Calculated properties

CCSD(T)//ωB97X-D3(BJ) predicts that the gas-phase dissociative ionization e⁻ + GeH2Me2 → GeHMe2⁺ + H + 2 e⁻ (remark: not checked against measurements) has a thermochemical onset at 0 K of 10.43 eV.